First-principles data

barium-doped HfO2 in the polar Pca2_1 phase, Ba on 3.12% of cation sites with compensating V_O on 1.56% of O sites, biaxially strained (-3%) (001) film, single Hf31BaO63 SQS, coherent polarization reversal through the tetragonal structure
functional: r²SCAN
remark: the same calculation in r2SCAN+rVV10 missed its lab check; real films switch at far lower fields
E_c,int from the path's maximum slope, forward direction: 19.6 MV/cm
backward-switching intrinsic E_c, from the steepest gradient of the energy–polarization path: 10.7 MV/cm

pseudomorphic Ir overlayer on V(100)
functional: r2SCAN+rVV10
biaxial coherency strain relative to the film's own unstrained face-centered cubic (100) plane (positive in tension): 9.7 %
misfit strain ε_m, bcc (100) reference at equal volume per atom (tensile positive): -2.2 %

hexagonal GaN, N antisite on the Ga site, charge -1, spin 1/2, about Cs symmetry, nucleus: Ga with 4 N at 1.92 to 1.99 Å, 2.75 Å from the atom with the most spin, mean of 2 alike
functional: HSE
remark: the isotropic part lacks core polarization
isotropic hyperfine parameter a(⁶⁹Ga): 176 MHz
⁶⁹Ga anisotropic hyperfine parameter b (A∥ = a + 2b): 10.1 MHz

the reaction SiH3N(CH3)2* → N(CH3)2* + SiH3* on Mo(110)
functional: harmonic transition-state theory on optB88-vdW//rev-vdW-DF2
remark: the same calculation in rev-vdW-DF2 missed its lab check on barriers; it probably has a faster way to split
log10 of the forward rate coefficient in s⁻¹ at 200 °C: 8.8
log10 of the forward rate coefficient in s⁻¹ at 300 °C: 9.7
log10 of the forward rate coefficient in s⁻¹ at 400 °C: 10.3
log10 of the reverse rate constant in s⁻¹ at 300 °C, per site at unit coverages: 6.4
log10 of the reactive sticking probability at 300 °C: 0.0

o-HfO2 (Pca2_1), C–C defect pair (C(O)–C(O)), global-minimum configuration found for each charge state
functional: HSE
remark: the supercell may bias an open shell's anisotropy; not checked against measurements
thermodynamic transition level ε(+1/0) relative to the valence band maximum at a hydrostatic volumetric strain of -1.5%: 3.455 eV
thermodynamic transition level ε(+1/0) relative to the valence band maximum at a hydrostatic volumetric strain of +1.5%: 3.483 eV
defect level E(+1/0) − E_v, (001) biaxial strain of -2%: 3.497 eV
defect level E(+1/0) − E_v, (001) biaxial strain of +2%: 3.441 eV
thermodynamic transition level ε(+1/0) relative to the valence band maximum, uniaxial stress along [100] giving -1% strain: 3.471 eV
thermodynamic transition level ε(+1/0) relative to the valence band maximum, uniaxial stress along [100] giving +1% strain: 3.462 eV

MoCl4* on Si-terminated Mo3Si(110)
functional: r2SCAN+rVV10//rev-vdW-DF2
remark: the same calculation in rev-vdW-DF2 missed its lab check
adsorption energy, with more negative values meaning stronger binding: -2.98 eV
formation energy referenced to solid Mo and gas-phase HCl and H2: -3.81 eV

bare ruthenium(0001), reaction MoO2Cl2 → MoOCl2* + O* at a full inhibitor layer of trimethoxy(propyl)silane (bound by Si(nPr)(OMe)3 → SiC6H15O3* + ½ H2; 1.9 per nm²), lateral cell area: 1.57 nm²
functional: r2SCAN+rVV10
remark: the inhibitors move aside, over an unknown barrier
TS bond length of the reacting Mo–O pair: 2.15 Å
TS bond length of the reacting Mo–Ru pair: 2.43 Å
TS bond length of the reacting O–Ru pair: 2.05 Å

aqueous cleavage of the Si-O bond of SiF2-O in the ring SiF2O(SiH2O)4 (a cluster model of SiO2) by acid hydrolysis with H3O⁺, 3 extra explicit H2O, [etchant] = 1 M, associative pathway
functional: ωB97M-V/C-PCM//B3LYP-D4
remark: this method missed its lab check; probably too high, as the hydronium must stay beside the bond
Int3 adduct free energy vs. free reactants (25 °C): 83.2 kJ mol⁻¹
fourth transition-state free energy with respect to infinitely separated reactants (silicon–oxygen bond cleavage, 25 °C): 82.6 kJ mol⁻¹
G(product complex) − G(separated reactants) at 25 °C: 64.6 kJ mol⁻¹

organosilicate glass (SiCOH) with CH2 as a quarter of its bridges (modelled as Si32C16O48H32), reaction Si-O + HCl → Si-Cl + H-O of one molecule with one Si-O bond, at one 1.63 Å bond picked as typical, with the attacked Si bonded to 3 O and 1 C, and the leaving O to 2 Si at an angle of 140° to the bond, in the product
functional: r2SCAN+rVV10
remark: the glass is a bond-switching model; the attacked bond doesn't fully break
Bader atomic charge Q of the attacked silicon centre: 3.07 e
atoms-in-molecules (AIM) net charge of the leaving oxygen: -1.52 e
partial charge (Bader) on the molecule's Cl: -0.77 e
transferred-H Bader charge: 0.67 e

diamond (C), Cu at a substitutional site
functional: r²SCAN
Bader charge on Cu for defect charge state q = +2: 0.71 e
Bader charge on Cu for defect charge state q = 0: 0.67 e
Bader charge on Cu for defect charge state q = -1: 0.63 e
Bader charge on Cu for defect charge state q = -2: 0.55 e

Ti on Si's site in a stack of amorphous SiO2 between TiN(001) electrodes with 1.7 more O per nm², 2.1 Å from the electrode's outer plane at interface 1, at a site bonded to 1 N + 3 O, 8.6×10¹³ per cm²
functional: LAK
remark: one site in one model; only its sign was checked against measurements
electron barrier shift (positive for an increase in effective work function): 0.25 eV

TiN (Fm-3m), freestanding 3.06-nm-thick (111)-oriented thin film, 25-layer slab, Ti-terminated on both sides
functional: RPBE on rescaled r2SCAN geometries
remark: not checked against measurements
formation energy per atom relative to the bulk compound at 0 K (chemical potential of excess atoms taken from titanium metal): 0.061 eV/atom
0 K surface excess energy per nominal area with a metallic Ti reservoir for off-stoichiometric atoms: 1.54 J m-2

gas-phase reaction cyclo[C(CH2CH3)(SiCl3)CHCHCHCH] → cyclo[C(CHCH3)CHCHCHCH] + SiHCl3
functional: transition-state theory on ωB97M-V//PBE0-D3(BJ) with Lindemann falloff
remark: this method missed its lab check on main-group rates
log10 k (s⁻¹) at 300 °C in 100 Pa N2: -15.6

clean In2O3(111) slab with the bixbyite structure, ligand transfer O* + CCl4 → O-CCl3* + Cl*, which hands Cl to a top In atom (originally bonded to 5 O), lateral cell area of 1.78 nm²
functional: r2SCAN+rVV10
remark: the ligand ends on another atom
Cl-In distance in the product between the atoms that were meant to bond: 4.27 Å
new C–O bond length in the product: 1.31 Å

solid Ti(C6H8N)(NMe2)2Cl (C6H8N has SMILES Cc1ccc(C)[n-]1), crystal of discrete molecules packed in P21/c, 4 f.u. in the primitive cell
functional: r2SCAN-D4//rev-vdW-DF2
remark: the same calculation in rev-vdW-DF2 missed its lab check on differences between like compounds
sublimation energy excluding zero-point and thermal contributions: 100.7 kJ mol⁻¹
heat of sublimation at 298 K (approximated as static energy − 2RT): 95.8 kJ mol⁻¹
static sublimation energy (D4 dispersion term only): 57.4 kJ mol⁻¹

gas-phase reaction LiCl → Li + Cl
functional: a collision-limit estimate on ωB97M(2)//PBE0-D3(BJ)
remark: not checked against measurements
log10 k_∞ (s⁻¹), upper bound, 200 °C: -35.6
log10 k_∞ (s⁻¹), upper bound, 300 °C: -26.7
log10 k_∞ (s⁻¹), upper bound, 400 °C: -20.5

MeOH adsorbed on a free monolayer of WSe2, molecular adsorption, coverage 0.66 nm⁻²
functional: rev-vdW-DF2//r2SCAN+rVV10
remark: not checked against measurements
E_ad (negative values indicate attraction to the surface): -0.20 eV

Au (Fm-3m), substitutional Mo on the Au site at the (111) intrinsic stacking fault
functional: r²SCAN
remark: this method missed its lab check
change in fault energy per 1% of sites, estimated for a dilute random solid solution: 4.6 mJ/m²

quartz (SiO2) (P3_221), Pt interstitial, global-minimum configuration found for each charge state
functional: HSE
remark: not checked against measurements
relaxation volume in charge state +1 with the Fermi level at the valence band maximum: 17.7 Å3
Ω_rel for q = +1 with E_F at the conduction-band minimum: 34.6 Å3

monoclinic ZrO2 (P2_1/c), vacancy–vacancy defect pair (V(O)–V(Zr)), charge -3, spin 1/2, on the O site with 3 Zr at a mean 2.09 Å, about C1 symmetry, nucleus: O with 4 Zr at 2.13 to 2.31 Å, 5.55 Å from the atom with the most spin
functional: HSE
isotropic hyperfine interaction with the oxygen-17 nucleus: -4.72 MHz
anisotropic part b of the ¹⁷O hyperfine interaction (A∥ = a_iso + 2b): -0.88 MHz
¹⁷O quadrupole coupling constant: -0.84 MHz
EFG asymmetry (V_xx − V_yy)/V_zz: 0.82
atomic spin population (Voronoi partitioning): 0.007 electrons
s-orbital spin population in the atom's PAW sphere: 0.001 electrons

amorphous In-Ga-Zn oxide (In:Ga:Zn = 1:3:2), mean spectrum of 8 random O atoms, defect-free, quenched sample 4, 1 eV broadening, energy scale calibrated to ZnO's measured peak
functional: r2SCAN with half a core hole
remark: such values missed their lab check; a learned potential made the glass
O K-edge XANES onset energy at σ = 0.25 Mb: 532.51 eV
absorption-weighted mean photon energy ⟨E⟩ at the O K edge from 528 to 548 eV: 539.15 eV
energy position E_max of the only O K-edge XAS maximum: 538.1 eV

bare Mo(110) versus 4H-SiC(0001), with one OH on each top Si atom, initial uptake of MoCl5 with no inhibitor, precursor at 10 Pa
functional: transition-state theory on r2SCAN+rVV10 (no better than guessing on published processes)
remark: this method missed its lab check on sticking probabilities; first steps on ideal surfaces, not a film's selectivity; this approach missed its lab check on selectivity; uptake on Mo(110) may be too high; uptake on hydroxylated SiC may be too high
log10(rate on Mo(110) / rate on hydroxylated SiC) at 250 °C: 8.4
log10(rate on Mo(110) / rate on hydroxylated SiC) at 400 °C: 7.9
log10(rate on Mo(110) / rate on hydroxylated SiC) at 550 °C: 7.6

Si(110) surface with each topmost Si atom bonded to one H atom, etch step (*Si)(*SiH)2SiH + HF(g) → (*Si)(*SiH)2SiF + H2(g) (HF replacing H), periodic slab with a lateral area of 1.25 nm²
functional: RPBE//r2SCAN+rVV10
remark: r2SCAN+rVV10 missed its lab check on barriers
ΔE‡ relative to the adsorbed reactants: 1.46 eV
barrier height relative to the separated reactants: 1.45 eV
energy barrier for the back reaction from the adsorbed product complex: 2.28 eV

amorphous InGaZnO4 (cooled at 3 K/ps), Zn atom (bonded to 4 O at 1.90 to 2.10 Å), defect-free, quenched sample 3
functional: HSE06 on r2SCAN geometries
remark: such values missed their lab check; a learned potential made the glass
electric quadrupole interaction constant C_Q(⁶⁷Zn): 25.8 MHz